Computed values

Task: estimate the DFT (LDA) result for MgO$_{2}$Pb (P4mm) (remark: doubtful: it includes the strain energy of another functional's geometry).
Answer: ΔE$_{f}$ -1.77 eV per atom

Q: What does PBE+D3(BJ) give for Ag$_{2}$In (Amm2) (remark: doubtful: it includes the strain energy of another functional's geometry)?
A: The ΔE$_{f}$ is -0.01 eV per atom.

Q: What does DFT (r2SCAN) give for Ir$_{2}$Si (P6$_{3}$/mmc)?
A: The D(E) averaged from about 0.2 eV below to about 0.2 eV above E$_{F}$ is 0.457 states/eV per atom.

Q: What does DFT (PBEsol) give for O$_{9}$Pb$_{3}$Ti$_{2}$Zr (Pm) (-1.5% uniaxial strain along [010], other dimensions held)?
A: The calculated band gap is 2.03 eV.

Q: What does LAK give for Cd$_{3}$La (Fm-3m) (at 3 GPa)?
A: The D(E) averaged from about 0.2 eV below to about 0.2 eV above E$_{F}$ is 0.323 states/eV per atom and the ⟨v$_{F}$⟩ is 8.375 10⁵ m/s.

Q: What does DFT (LDA) give for rock-salt BaTe (Fm-3m) (+1.2% uniaxial strain along [001])?
A: The calculated band gap is 1.31 eV.

Q: What does MACE-MPA-0 (machine-learned potential) give for GeNi$_{3}$Si$_{2}$ (Pmm2) (-1% biaxial strain in the (001) plane)?
A: The mean atomic volume is 11.9 Å^3/atom.

Q: What does DFT (PBEsol) give for cubic Br$_{3}$CsPb (Pm-3m)?
A: The theoretical density is 4.731 g/cc, the average distance from each atom to its closest neighbor is 3.185 Å, the length of lattice vector a is 5.882 Å and the shortest interatomic distance involving Pb is 2.941 Å.
Experimentally, Br3CsPb (Pm-3m) has a = 5.874 Å (perovskite, high-temperature form). Experimentally, Br3CsPb (orthorhombic, Pnma) has a density of 4.86 g/cm³.

Task: estimate the DFT (PBE) result for Ag$_{2}$Hf$_{2}$O$_{5}$ (P4/mmm).
Answer: theoretical density 8.175 g/cc, average distance from each atom to its closest neighbor 2.180 Å, length of lattice vector a 3.997 Å, cell length c 8.300 Å and mean first-shell distance ⟨R⟩ for the Ag site 3.043 Å

Task: estimate the GFN1-xTB (tight binding) result for GeSi$_{11}$ (P3m1).
Answer: elastic stiffness constant C$_{33}$ 158.8 GPa and elastic stiffness constant C$_{44}$ 40.67 GPa

Task: estimate the DFT (PBE) result for NbW$_{2}$ (I4/mmm) (on the lattice of W2Mo).
Answer: D(E) averaged from about 0.2 eV below to about 0.2 eV above E$_{F}$ 0.380 states/eV per atom and ⟨v$_{F}$⟩ 8.774 10⁵ m/s

Task: estimate the PET-OMat-S (machine-learned potential) result for BeSc3PS4 (P-43m).
Answer: VRH shear modulus G 4.52 GPa, E$_{VRH}$ 13.29 GPa, elastic stiffness constant C$_{11}$ 83.27 GPa, elastic stiffness constant C$_{12}$ 72.57 GPa and elastic stiffness constant C$_{44}$ 4.03 GPa